DFT results

reaction Zr(CH3O)(MeCp)2(CH2)* → Zr(CH3O)(MeCp)2* + CH2* on Si-terminated ZrSi2(021) (axes c < a < b) / r²SCAN+rVV10//rev-vdW-DF2 (remark: this method puts whole depositions too far uphill) / reaction energy for separately adsorbed reactants and products: -0.04 eV
the reaction CHCHCHCHC* → CHCHCHC* + CH* on Al/Cu-terminated η2-CuAl(001) (axes b < c < a) / optB88-vdW//rev-vdW-DF2 (remark: not checked against measurements) / reaction energy for separately adsorbed reactants and products: 0.40 eV
reaction Ni(iPr-dad)* + O* → Ni* + CH3CH(CH3)NCH(O)CHNCH(CH3)CH3* on Ni(111), iPr-dad: 1,4-diisopropyl-1,4-diazabutadiene / RPBE//rev-vdW-DF2 (remark: this method puts whole depositions too far uphill) / reaction energy for separately adsorbed reactants and products: 1.48 eV
the reaction CH3CH* → CH3C* + H* on Al-terminated NiAl(100) / r²SCAN+rVV10//rev-vdW-DF2 (remark: not checked against measurements) / reaction energy for separately adsorbed reactants and products: 0.06 eV
GaP(110), otherwise clean, reaction C2H5* + H* → C2H6(g) (recombinative desorption) at two bonded surface atoms (Ga-C2H5 and P-H), 1.25 nm² cell / HSE06-D3(BJ)//r²SCAN+rVV10 (remark: not checked against measurements) / E(separated products) − E(initial state): 0.26 eV / surface reaction energy before desorption of the gaseous product: -0.09 eV / gaseous product desorption energy: 0.35 eV
elementary step HCO* → CO* + H* on D0₂₃-type ZrAl3(110) with Al termination / r²SCAN+rVV10//rev-vdW-DF2 (remark: not checked against measurements) / reaction energy for separately adsorbed reactants and products: 0.31 eV
hydroxylated monoclinic HfO2(-111) with 2.3×10¹⁴ cm⁻² terminal and 2.3×10¹⁴ cm⁻² bridging OH groups, reaction O-H* + O-Zr(NMe2)3* → (O)2Zr(NMe2)2* + HNMe2 (later ligand exchange; following O-H* + Zr(NMe2)4 → O-Zr(NMe2)3* + HNMe2; the grafted Zr is bonded to two O of the surface), 1.31 nm² cell / r²SCAN+rVV10 (remark: not checked against measurements) / energy change of reaction to the separated products at the most favorable site identified: 1.11 eV
the reaction CH3CH2OH* → CH3CH2O* + H* on Mo(110) precovered with 10.7 CO per nm², 1.12 nm² cell / RPBE//rev-vdW-DF2 (remark: not checked against measurements) / reaction energy for separately adsorbed reactants and products: -0.63 eV
the reaction C2H2* → 2 CH* on Al-terminated θ-CuAl2(001) precovered with 5.5 N per nm², 1.46 nm² cell / RPBE//rev-vdW-DF2 (remark: not checked against measurements; the surface itself rearranges; the layer rearranges into a higher form than its reference, and a lower one may exist; an adsorbed state may be short-lived) / reaction energy for separately adsorbed reactants and products: -0.69 eV
reaction Ni(tmeda)* → Ni* + tmeda* on Si-terminated NiSi2(111) precovered with 5.2 Cl per nm², 1.15 nm² cell, tmeda: tetramethylethylenediamine / rev-vdW-DF2 (remark: this method puts whole depositions too far uphill) / reaction energy for separately adsorbed reactants and products: 0.12 eV
decomposition of adsorbed HCN to adsorbed CN and adsorbed H on silicon-terminated Mo3Si(110) with 17.7 preadsorbed silicon atoms per square nanometer, 1.35 nm² cell / rev-vdW-DF2 (remark: not checked against measurements; the surface itself rearranges; the layer rearranges into a lower form than its reference; the search may have missed a lower arrangement of the layer) / reaction energy for separately adsorbed reactants and products: 0.54 eV
Ta(110) with its terrace covered by 3.3 F per nm², etch step *TaF3 + *F → TaF4(g) (the Ta is an adatom, and takes F from the terrace), 1.23 nm² cell / rev-vdW-DF2//r²SCAN+rVV10 (remark: not checked against measurements; the initial surface has a lower form; the open-shell product is less sure) / ΔEr for forming the separated products: 3.14 eV
Ge(100)-(2×1), with one Br on each dimer atom, etch step (*Ge)GeBr3 + HBr(g) → *GeH + GeBr4(g) (HBr breaking the last Ge-Ge back bond; once the site has reacted with 2 Br2), 1.28 nm² cell / r²SCAN+rVV10 (remark: not checked against measurements; includes the strain of a crowded layer; may include the relief of strain in an etched pit; other bonds change too) / overall reaction energy (isolated reactants to isolated products): -2.28 eV / final-state energy relative to the separated reactants (products still adsorbed): -2.61 eV / desorption energy of the gas-phase product: 0.33 eV
amorphous phase of Ga2O3, reaction Ga-O + H2 → Ga-H + H-O of one molecule with one Ga-O bond, at one 1.78 Å bond picked for a low transition state and for a low product, with the attacked Ga bonded to 4 O, and the leaving O to 2 Ga at an angle of 140° to the bond / rev-vdW-DF2 on r²SCAN+rVV10 geometries (remark: the same calculation in r2SCAN+rVV10 missed its lab check on reaction energies; a learned potential made the glass; other bonds change too; the search is unsure in glasses with a metal; reducing the cations instead may be far more favourable; the attacked bond doesn't fully break) / energy of the product minus that of the free molecule plus the empty glass: -0.52 eV
the reaction Ta(CH3O)5(NH)* + H* → Ta(CH3O)4(NH)* + CH3OH* on N-terminated ε-TaN(10-11) / optB88-vdW//rev-vdW-DF2 (remark: this method puts whole depositions too far uphill) / reaction energy for separately adsorbed reactants and products: 0.54 eV
reaction Ti(N(CH3)2)2(NH3)(Cp)* → Ti(N(CH3)2)(NH3)(Cp)* + N(CH3)2* on N/Ti-terminated TiN(100) / optB88-vdW//rev-vdW-DF2 (remark: this method puts whole depositions too far uphill) / reaction energy for separately adsorbed reactants and products: -0.20 eV
unpassivated GaSb(110) surface, etch step (*Br)(*SbH)GaBr2 → the surface without it + GaBr3(g) (GaBr3 leaving; once the site has reacted with 3 HBr), 1.58 nm² cell / rev-vdW-DF2//r²SCAN+rVV10 (remark: not checked against measurements) / ΔEr for forming the separated products: 1.28 eV
surface step Si3H8* + Br* → SiH3SiH2SiH2* + HBr* on the Si-terminated NbSi2(10-12) surface carrying 6.5 preadsorbed Br per nm², 1.53 nm² cell / r²SCAN+rVV10//rev-vdW-DF2 (remark: not checked against measurements; the surface itself rearranges; an adsorbed state may be short-lived) / reaction energy for separately adsorbed reactants and products: 0.43 eV
hydroxylated α-Al2O3(0001), with 15.3 bridging OH per nm², reaction O-H* + O-Si(SiCl3)Cl2* → (O)2Si(SiCl3)Cl* + HCl (later ligand exchange; following O-H* + Si2Cl6 → O-Si(SiCl3)Cl2* + HCl; the grafted Si is bonded to one O and two OH of the surface; SiCl3 = trichlorosilyl), 1.37 nm² cell / ωB97M-V//r²SCAN+rVV10 (remark: not checked against measurements) / energy change of reaction to the separated products at the most favorable site identified: 0.64 eV
CH2* dissociation to CH* + H* on the CoSi2(110) surface exposing both Co and Si / r²SCAN+rVV10//rev-vdW-DF2 (remark: not checked against measurements) / reaction energy for separately adsorbed reactants and products: 0.22 eV
otherwise bare InN(10-10), reaction CH3* + H* → CH2* + H2(g) (elimination from an adsorbed fragment; the group's H leaves with the other site's H, and its C atom bonds to that site) at two bonded surface atoms (In-CH3 and N-H), 1.61 nm² cell / rev-vdW-DF2//r²SCAN+rVV10 (remark: not checked against measurements; other bonds change too) / ΔE to the non-interacting products (reaction energy): 1.73 eV / surface reaction energy excluding product desorption: 1.67 eV / product desorption energy: 0.06 eV
CH3N(CH3)CH2CH2N_ads → CH3N(CH2)CH2CH2N_ads + H_ads on aluminum-terminated Ni2Al3(10-11) / optB88-vdW//rev-vdW-DF2 (remark: not checked against measurements) / reaction energy for separately adsorbed reactants and products: -0.62 eV
reaction Ir(MeCp)(cod)* + H* → Ir(cod)* + MeCpH* on Ir(100), MeCpH: 1-methylcyclopentadiene, cod: 1,5-cyclooctadiene / r²SCAN+rVV10//rev-vdW-DF2 (remark: this method puts whole depositions too far uphill) / reaction energy for separately adsorbed reactants and products: -3.50 eV
amorphous phase of WO3, reaction W-O + H2 → W-H + H-O of one molecule with one W-O bond, at one 2.02 Å bond picked as typical, with the attacked W bonded to 5 O, and the leaving O to 2 W at an angle of 170° to the bond / r²SCAN on r²SCAN+rVV10 geometries (remark: the same calculation in r2SCAN+rVV10 missed its lab check on reaction energies; a learned potential made the glass; other bonds change too; its cells are open ones, with large voids; the search is unsure in glasses with a metal; reducing the cations instead may be far more favourable; the attacked bond doesn't fully break) / energy of the product minus that of the free molecule plus the empty glass: 0.65 eV
GaAs(110) (clean surface), etch step (*As)2(*AsH)GaCl → the surface without it + GaCl(g) (GaCl leaving; once the site has reacted with 1 HCl), 1.35 nm² cell / HSE06-D3(BJ)//r²SCAN+rVV10 (remark: not checked against measurements) / net energy change of the reaction ending in isolated products: 3.05 eV / desorption energy of the gas-phase product: 1.24 eV
reaction HfCp(NH)Cl2* → Hf(HCl)CpNCl* on Hf/N-terminated HfN(100) / r²SCAN+rVV10//rev-vdW-DF2 (remark: this method puts whole depositions too far uphill) / reaction energy for separately adsorbed reactants and products: 2.80 eV
Si0.5Ge0.5(100)-(2×1), with one H on each dimer atom, etch step H(g) → H (on the site's neighbour Ge), with the surface's Ge-Ge parted (the first reaction of H• near the Ge-Ge back bond of (*Ge)(*Si)(*SiH)GeH), near the site: one Ge that starts bonded to Si at 2.38, Ge at 2.44, Ge at 2.44 and Ge at 2.46 Å, 1.22 nm² cell / HSE06-D3(BJ)//r²SCAN+rVV10 with a ωB97M-V cluster correction (remark: not checked against measurements; one random arrangement of the alloy) / product energy relative to the separated reactants: -1.01 eV
HfSi(210) surface reaction SiCl2F* → SiCl2* + F* (Si-terminated slab, cell edges b < c < a) / RPBE//rev-vdW-DF2 (remark: not checked against measurements) / reaction energy for separately adsorbed reactants and products: 0.01 eV
elementary step CCN* → CN* + C* on CoAl(110) with mixed Al/Co termination / RPBE//rev-vdW-DF2 (remark: not checked against measurements) / reaction energy for separately adsorbed reactants and products: -0.23 eV
the reaction MoO2Br2* + Si* → MoO2Br* + SiBr* on Mo/Si-terminated tetragonal MoSi2(110) / RPBE//rev-vdW-DF2 (remark: this method puts whole depositions too far uphill) / reaction energy for separately adsorbed reactants and products: 0.37 eV
the reaction SiHCl3* → SiHCl2* + Cl* on Ni/Si-terminated NiSi(111) precovered with 1.9 dmap per nm², 1.54 nm² cell, dmap: 1-dimethylamino-2-propoxide / rev-vdW-DF2 (remark: not checked against measurements; the layer has a lower arrangement that the search missed) / reaction energy for separately adsorbed reactants and products: -1.55 eV
the reaction CF4* → CF3* + F* on Rh(100) / RPBE//rev-vdW-DF2 (remark: not checked against measurements) / reaction energy for separately adsorbed reactants and products: 0.04 eV